W(110) (clean surface), reaction Hf(NMe2)4 → C8H23HfN4* + H* (by C-H scission; Hf(NMe2)4 = tetrakis(dimethylamido)hafnium) at a full inhibitor layer of CF3COOH (bound by CF3COOH → C2OF3* + O* + ½ H2; 3.4 per nm²), 10 Pa gas pressure, 1.48 nm² cell by transition-state theory on r²SCAN+rVV10 (remark: not checked against measurements; from a constrained structure, not a true saddle; with estimated vibrations) → log10 of the reaction probability per collision (250 °C) 0.0
clean TiN(100), reaction RuO4 → RuO3* + O* at a full inhibitor layer of pyridine (bound by pyridine → C5H4N* + ½ H2; 4.5 per nm²), 10 Pa gas pressure, 1.78 nm² cell by transition-state theory on r²SCAN+rVV10 (remark: not checked against measurements; from a constrained structure, not a true saddle; its electronic state is in doubt; with estimated vibrations) → log10 of the reaction probability per collision (250 °C) 0.0
Mo(110) (clean surface), reaction Mo(PhEt)2 → C16H19Mo* + H* (by C-H scission; Mo(PhEt)2 = bis(ethylbenzene)molybdenum) at a full inhibitor layer of pyridine (bound by pyridine → C5H4N* + ½ H2; 4.6 per nm²), 10 Pa gas pressure, 1.54 nm² cell by transition-state theory on optB88-vdW//r²SCAN+rVV10 (remark: not checked against measurements; a structure isn't fully relaxed; with estimated vibrations) → log10 of the reaction probability per collision (250 °C) -14.6
Ru(0001) (clean surface), reaction RuO4 → RuO3* + O* at a full inhibitor layer of C6H6 (bound by C6H6 → C6H6*; 2.5 per nm²), 10 Pa gas pressure, 1.57 nm² cell by transition-state theory on rev-vdW-DF2//r²SCAN+rVV10 (remark: not checked against measurements; an upper limit; the inhibitors move aside, over an unknown barrier; with estimated vibrations) → log10 of the reaction probability per collision (250 °C) 0.0
a-Si$_{3}$N$_{4}$ slab terminated by NH$_{2}$ (4.3 nm⁻²) and NH (4.3 nm⁻²), reaction N-H* + SiCl4 → N-SiCl3* + HCl, 10 Pa gas pressure, 1.16 nm² cell by transition-state theory on optB88-vdW//r²SCAN+rVV10 (remark: r2SCAN+rVV10 missed its lab check on sticking probabilities; its edge-sharing tetrahedra may be unusually reactive; one patch of a glass that a learned potential made; the slab has a lower form) → log10 of the reaction probability per collision (250 °C) -0.3
amorphous Al2O3 with 7.2 OH per nm², reaction Mo(C6H6)2 → Mo(C6H6)* + C6H6 at a full inhibitor layer of bis(dimethylamino)dimethylsilane (bound by SiMe2(NMe2)2 + H* → SiC4H12N* + C2H7N; 1.8 per nm²), less one molecule per cell,, 1.11 nm² cell, gas at 10 Pa by transition-state theory on optB88-vdW//r²SCAN+rVV10 (remark: not checked against measurements; a structure isn't fully relaxed; from a constrained structure, not a true saddle; one patch of a glass that a learned potential made; the slab has a lower form; the true top may be higher; with estimated vibrations) → log10 of the reaction probability per collision (250 °C) -16.0